Simulation summary

At the r²SCAN level, a dilute Cu solute in Zr5Pb3S in P63/mcm (remark: it replaces S) shows a solution energy E_sol at solute saturation of -0.39 eV and a volume change ΔV of -0.5 Å³ per solute atom.
At the r²SCAN level, a neutral Zr vacancy in Zr2Co2In in P4/mbm (Zr-rich) (remark: ends as Co on Zr's site beside a vacancy of Co) shows an E_form of 3.4 eV.
According to r²SCAN, a dilute solid solution of antimony in tetragonal WGe₂ in I4/mmm (remark: it replaces Ge; with a chemical potential of 0.0 eV for the replaced atom) has a solution energy referenced to the solute's elemental chemical potential of 1.23 eV.
At the r²SCAN+rVV10 level, triclinic YPSe₂S₂ in P1̄ shows an E_above_hull of 5 meV atom⁻¹, a cohesive energy Ec of 4.35 eV atom⁻¹ and a crystal density of 3.80 g/cm³.
At the DD-RSH-CAM level, Mg on In's site in hexagonal InGaO3 in P63/mmc shows an E_ZPL (electron capture, initial charge 0) of 2.60 eV, a lattice relaxation energy for electron capture by the 0 charge state of 1.28 eV, a mean phonon energy of the q → q − 1 electron-capture transition with q = 0 of 56 meV, a lower bound on the Huang–Rhys factor S for electron capture in charge state 0 of 22.7, a classical energy barrier to non-radiative electron capture by the defect in charge state 0 of 0.34 eV and a PL band maximum ħω_max for radiative capture of a CBM electron in charge state 0 of 1.32 eV.
At the r²SCAN with HSE06 band edges level, the Li_Sr defect in rhombohedral Li₄SrP₂ in R3̄m shows a (0/-) acceptor level above the valence band of 0.04 eV and a (0/-) acceptor level below the conduction band of 1.61 eV.
According to r²SCAN, the (100) surface of cubic ScPd₂Ga in Fm3̄m (terminated by 2 Pd over ScGa and, on the other side, terminated by ScGa over 2 Pd) has a surface energy averaged over both terminations of 1.61 J m-2 and an average tensile surface stress (τ11 + τ22)/2 of 2.7 N/m.
According to HSE, the Sm_Cd defect in tetragonal MgCdSi₂As₄ in I4̄ (remark: 4f levels left out) has a (+/0) donor level above the valence band of 1.72 eV and a (+/0) donor level below the conduction band of 0.16 eV.
According to HSE, Te on Sb's site in InSb2S4Cl in C2/m (site 4i at 0.2 0 0.1) has a (+/-) transition level above the valence band of 1.52 eV and a (+/-) transition level below the conduction band of 0.68 eV.
At the r²SCAN with HSE06 band edges level, Fe on Mg's site in MgSiAsP in I212121 (in the growth that favours it most) shows a defect formation energy at the valence band maximum (q = +2) of 1.15 eV, a defect formation energy at the valence band maximum (q = +1) of 0.67 eV, a defect formation energy at the valence band maximum (q = 0) of 1.12 eV, a defect formation energy at the valence band maximum (q = -1) of 2.79 eV and a defect formation energy at the valence band maximum (q = -2) of 5.60 eV.
According to r²SCAN, the (100) surface of monoclinic Pd₃Sn₄ in C2/m (terminated by Sn over Pd) has a surface energy averaged over both terminations of 0.93 J m-2 and an average tensile surface stress (τ11 + τ22)/2 of 0.2 N/m.
At the r²SCAN+U level, MoP2O7 in Pa-3 shows an E_above_hull of 42 meV atom⁻¹ and a crystal density of 3.16 g/cm³.
At the r²SCAN level, an excess electron self-trapped as a small polaron in orthorhombic ordered MgSe₀.₈S₀.₂ in Immm (remark: no self-trapped carrier was found) shows a polaron self-trapping energy of 0.00 eV.
At the r²SCAN+rVV10 with HSE06 band edges level, V on Sn's site in ZnSnSb2 in I-42d (remark: further charges may be stable) shows an unpaired electron number in the q = -1 state of 2.
At the r²SCAN with HSE06 band edges level, the As_O defect in rhombohedral Pb₂ZrTiO₆ in R3m (site 9b at 0.18 0.82 0.8) (remark: further charges may be stable) shows a (3+/-) transition level above the valence band of 2.14 eV and a (3+/-) transition level below the conduction band of 1.74 eV.
According to r²SCAN, tetragonal Sr₂CoOsO₆ in I4/m has a V/N of 12 Å³ per atom.